When the band of the Si-O stretch of O bonded to Ga and Si (mixed with the Ga-O stretch of O bonded to Ga and Si; one mode per cell) at the reacting site after the step O-H* + SiMe3(NMe2) → O-SiMe3* + HNMe2 on GaAs(110) passivated with one OH group on every outermost Ga and one H atom on every outermost As (1.4 nm² cell) is calculated with rev-vdW-DF2 (remark: the product may have lower forms), the harmonic normal-mode frequency is 910 cm-1.
When the band of the O-H stretch of weakly hydrogen-bonded OH bonded to two Al (one mode per cell) at the reacting site before the step O-MoCl4* + H2O → O-MoCl3(OH)* + HCl (earlier: MoCl5 binds at O-H and loses Cl as HCl) on hydroxylated α-Al$_{2}$O$_{3}$(0001) slab bearing 15.3 bridging OH per square nanometer of surface (1.4 nm² cell) is calculated with DFT-PBEsol (remark: such values missed their lab check in r2SCAN+rVV10), the harmonic normal-mode frequency is 3567 cm-1.
When the band of the Hf-Cl stretch of Cl bonded to Hf (the lower in wavenumber of 2 such; one mode per cell) at the reacting site after the step N-H* + HfCl4 → N-HfCl3* + HCl on (NH$_{2}$ + H)/Si(100)-(2×1) with one pair on every dimer and all pairs oriented alike along the row (1.2 nm² cell) is calculated with rev-vdW-DF2 (remark: the product may have lower forms; less sure, as it couples to atoms that were held), the harmonic normal-mode frequency is 298 cm-1.
We ran DFT-PBEsol on the band of the symmetric Ni-Cl stretch of Cl bonded to three Ni (mixed with the motion of the slab's own bonds; one mode per cell) at the reacting site after the step MoO2Cl2 → MoO2Cl* + Cl* on bare Ni(111) (0.8 nm² cell) (remark: such values missed their lab check in r2SCAN+rVV10; the product may have lower forms) and found that its harmonic normal-mode frequency is 320 cm-1.
We ran DFT-PBEsol on the band of the O-H stretch of weakly hydrogen-bonded OH bonded to Hf and Si (one mode per cell) at the reacting site after the step O-HfCl3* + H2Se → O-HfCl2(SeH)* + HCl (earlier: HfCl4 binds at O-H and loses Cl as HCl) on SiO$_{2}$(101) (α-cristobalite, 4.9 single silanols/nm²) (1.6 nm² cell) (remark: such values missed their lab check in r2SCAN+rVV10; the product may have lower forms) and found that its harmonic normal-mode frequency is 3289 cm-1.
We ran RPBE on C on Ge's site next to Si on Ge's site in diamond-cubic Ge [Fd-3m] (at the measured lattice, charge 0, C3v symmetry, local vibrational mode: the 3rd highest of 4, 2-fold degenerate) and found that its harmonic vibrational frequency (64-site supercell, single k-point) is 361 cm-1.
When the band of the antisymmetric As-H stretch of AsH2 bonded to Si (one mode per cell) at the reacting site after the step AsH3(g) → AsH2* + H* (at the two atoms of one dimer (bare Si and bare Si)) on clean Si$_{0.25}$Ge$_{0.75}$(001)-(2×1) surface (2.5 nm² cell) is calculated with rev-vdW-DF2 (remark: the product may have lower forms), the harmonic normal-mode frequency is 2056 cm-1.
We ran r2SCAN+rVV10 on the band of the scissor of NH2 bonded to Ga (one mode per cell) at the reacting site after the step N-H* + SiMe3(NMe2) → N-SiMe3* + HNMe2 on GaN(10$\bar{1}$0) passivated with one NH$_{2}$ group on every outermost Ga and one H atom on every outermost N (1.0 nm² cell) (remark: the product may have lower forms) and found that its harmonic normal-mode frequency is 1568 cm-1 and its ν̃_harm with H replaced by ²H is 1151 cm-1.
When the band of the skeletal bend at Ga bonded to five O (mixed with the bend of OH bonded to Ga and In; Ga-O stretch of O bonded to two Ga and Zn; one mode per cell) at the reacting site after the step O-GaMe2* + H2O → O-GaMe(OH)* + CH4 (earlier: GaMe3 binds at O-H and loses Me as CH4) on a-InGaZnO$_{4}$ terminated by OH at an areal density of 6.9 nm⁻² (1.2 nm² cell) is calculated with r2SCAN+rVV10 (remark: such values missed their lab check in r2SCAN+rVV10; one small patch, and a learned potential made the glass; the product may have lower forms), the harmonic normal-mode frequency is 785 cm-1 and the ν̃_harm with H replaced by ²H is 782 cm-1.
When the band of the umbrella of CH3 bonded to C (one mode per cell) at the reacting site after the step EtSH → SEt* + H* (EtSH dissociates at a bond to H) on bare W(110) (1.1 nm² cell) is calculated with DFT-PBEsol (remark: such values missed their lab check in r2SCAN+rVV10; the product may have lower forms), the harmonic normal-mode frequency is 1331 cm-1.
We ran DFT-r2SCAN on the Mo–H complex (Mo$_{W}$–H$_{i}$) in 2H-WSe$_{2}$ [P6$_{3}$/mmc, #194] (2H polytype, at the measured lattice, charge +1, Cs symmetry, local vibrational mode: the 3rd highest of 3 found about its light atoms) and found that its mode frequency (harmonic) is 793 cm-1 and its harmonic wavenumber with deuterium substituted for the hydrogen atom of the defect is 563 cm-1.
When the band of the antisymmetric Mo-N stretch of NH bonded to two Mo and N (mixed with the skeletal bend at NH bonded to two Mo and N; Mo-N stretch of NH2 bonded to Mo and N; one mode per cell) at the reacting site after the step N2H4 → NHNH2* + H* (N2H4 dissociates at a bond to H) on bare Mo(110) (1.1 nm² cell) is calculated with DFT-PBEsol (remark: such values missed their lab check in r2SCAN+rVV10; the product may have lower forms), the harmonic normal-mode frequency is 390 cm-1.
When a C interstitial (C$_{i}$) in C [Fd$\bar{3}$m, #227] (charge -2, Cs symmetry, local vibrational mode: the highest of 3 found about its light atoms, mainly a stretch of C-C) is calculated with RPBE at r2SCAN's lattice (remark: the structure may be metastable in r2SCAN), the mode frequency (harmonic) is 1862 cm-1.
When the Li–N complex (Li$_{Ga}$–N$_{O}$) in monoclinic Ga$_{2}$O$_{3}$ (charge +3, at a 4-fold site of Ga and a 3-fold site of O, C1 symmetry, local vibrational mode: the highest of 3, mainly a stretch of O-N) is calculated with PBEsol at r2SCAN's lattice (remark: its lab check passed, but had no case like this), the mode frequency (harmonic) is 1397 cm-1.
We ran r2SCAN+rVV10 on the band of the Ru-O stretch of O bonded to Ru (one mode per cell) at the reacting site after the step RuO4 → RuO3* + O* on clean Ru(0001) surface (1.0 nm² cell) (remark: such values missed their lab check in r2SCAN+rVV10; the product may have lower forms) and found that its harmonic normal-mode frequency is 956 cm-1.
When the O–Si complex (O$_{P}$–Si$_{In}$) in zinc-blende InP [F$\bar{4}$3m, #216] (charge +2, Cs symmetry, local vibrational mode: the 2nd highest of 7 found about its light atoms, an asymmetric P-Si-P stretch) is calculated with DFT-r2SCAN (remark: the defect has a further local mode, which wasn't calculated), the mode frequency (harmonic) is 423 cm-1, the harmonic vibrational frequency (64-site supercell, single k-point) is 426 cm-1, the harmonic vibrational frequency with ¹⁸O substituted for ¹⁶O at the defect O atom is 422 cm-1 and the harmonic vibrational frequency with silicon-30 substituted for the defect's silicon-28 atom is 414 cm-1.
We ran r2SCAN+rVV10 on the band of the O-H stretch of hydrogen-bonded OH bonded to two Hf (the higher in wavenumber of 2 such; one mode per cell) at the reacting site after the step O-H* + Si(nPr)Cl3 → O-Si(nPr)Cl2* + HCl on hydroxylated monoclinic HfO2(-111), with 2.3 terminal OH and 2.3 bridging OH per nm² (1.3 nm² cell) (remark: such values missed their lab check in r2SCAN+rVV10; the product may have lower forms) and found that its harmonic normal-mode frequency is 3402 cm-1 and its ν̃_harm with H replaced by ²H is 2479 cm-1.
When the As–H complex (As$_{B}$–H$_{i}$) in cubic BAs (charge +1, C3v symmetry, local vibrational mode: the highest of 2, mainly a stretch of As-H) is calculated with RPBE at r2SCAN's lattice (remark: the cell may be too small), the harmonic vibrational frequency (64-site supercell, single k-point) is 1940 cm-1.
We ran HSE06 at r2SCAN's lattice on the F–H complex (F$_{O}$–H$_{i}$) in cubic Y$_{2}$O$_{3}$ (charge 0, C1 symmetry, local vibrational mode: the highest of 3) and found that its harmonic vibrational frequency (80-site supercell, single k-point) is 1241 cm-1.
When the band of the antisymmetric N-H stretch of weakly hydrogen-bonded NH2 bonded to Hf and Si (one mode per cell) at the reacting site before the step N-Hf(NH2)(NEtMe)2* + NH3 → N-Hf(NH2)2(NEtMe)* + HNEtMe (earlier: Hf(NEtMe)4 binds at N-H and loses NEtMe as HNEtMe, then NH3 replaces the grafted group's NEtMe with NH2, releasing HNEtMe) on β-Si$_{3}$N$_{4}$(0001) functionalized with NH$_{2}$ at 6.0/nm² and NH at 6.0/nm² (1.5 nm² cell) is calculated with DFT-PBEsol (remark: such values missed their lab check in r2SCAN+rVV10), the harmonic normal-mode frequency is 3445 cm-1.
We ran RPBE at r2SCAN's lattice on the As–H complex (As$_{Ge}$–H$_{i}$) in rutile GeO$_{2}$ (charge 0, C1 symmetry, local vibrational mode: the 2nd highest of 2, a bend or wag of H across its bond to O) and found that its mode frequency (harmonic) is 1282 cm-1.
When the W–H complex (W$_{Hf}$–H$_{i}$) in HfZrO$_{4}$ [Pc, #7] (polar orthorhombic phase, Hf and Zr in alternate (001) planes, charge 0, C1 symmetry, local vibrational mode: the 3rd highest of 3) is calculated with PBEsol at r2SCAN's lattice, the mode frequency (harmonic) is 1145 cm-1.
We ran DFT-r2SCAN on the Hf–Si complex (Hf$_{Al}$–Si$_{Al}$) in wurtzite AlN [P6$_{3}$mc, #186] (charge 0, C1 symmetry, local vibrational mode: the only one, mostly of atoms other than the defect's Si, in a phonon gap) (remark: its lab check passed, but had no case like this) and found that its mode frequency (harmonic) is 599 cm-1 and its harmonic vibrational frequency with silicon-30 substituted for the defect's silicon-28 atom is 598 cm-1.
We ran rev-vdW-DF2 on the band of the symmetric Si-C stretch of CH3 bonded to Si (one mode per cell) at the reacting site after the step SiMe3* → SiMe2* + Me* (earlier: SiMe3(NMe2) dissociates at its bond to NMe2) on clean Al(111) surface (1.1 nm² cell) (remark: such values missed their lab check in r2SCAN+rVV10; the product may have lower forms) and found that its harmonic normal-mode frequency is 596 cm-1.